DFT results

Q: What does DFT-PBEsol give for BaPb3O4 in I4mm (-0.75% uniaxial strain along [100])?
A: The static ε$_{r}$ is 16.9.